Simulation summary

- K2LiAlH6 in R-3m: HSE06 calculated direct band gap 4.05 eV
- K3MnH5 in I4/mcm, tetragonal: r²SCAN calculated direct band gap 3.02 eV
- BiHgO2Cl in Pnma: HSE06 calculated direct band gap 2.55 eV
- Li5O(BO3) in P1, triclinic: HSE06 calculated direct band gap 6.15 eV
- BaSeF6 in R-3m, rhombohedral: HSE06 calculated direct band gap 5.55 eV
- BaSrTc2O6 in P4/mmm, tetragonal: r²SCAN calculated direct band gap 1.53 eV
- LiCoS2 in P-3m1, trigonal: PBE calculated direct band gap 0.79 eV
- CsNbF6 in R-3m, rhombohedral: PBE calculated direct band gap 5.50 eV